Computed values

Ta2O5 in Pmmn, no. 59, Sn atom occupying a Ta lattice site (SnTa), 12.5% Sn; r2SCAN meta-GGA; a: 3.853 angstrom; b lattice parameter: 13.10 angstrom; unit-cell edge length c: 3.867 angstrom; mean dopant-site bond length (CN = 6): 2.048 angstrom; relative variation of the volume per atom: 0.912 %
W5Nb2C7 in P-6m2, no. 187, N atom occupying a C lattice site (NC) (site 2 of 4), 3.57% N; r2SCAN meta-GGA; a: 2.944 angstrom; unit-cell edge length c: 19.96 angstrom; mean dopant-site bond length (CN = 6): 2.218 angstrom; relative variation of the volume per atom: -0.154 %
CrBaS3 in P63/mmc, no. 194, Yb atom occupying a Ba lattice site (YbBa), 16.7% Yb; DFT (PBEsol); a: 6.512 angstrom; unit-cell edge length c: 5.476 angstrom; mean dopant-site bond length (CN = 12): 3.207 angstrom; relative variation of the volume per atom: -2.195 %
ZrSc2Mg in P4/mmm, no. 123, W atom occupying a Zr lattice site (WZr), 1 in 8; r2SCAN meta-GGA; a: 3.249 angstrom; unit-cell edge length c: 8.844 angstrom; mean dopant-site bond length (CN = 12): 3.114 angstrom; relative variation of the volume per atom: -2.016 %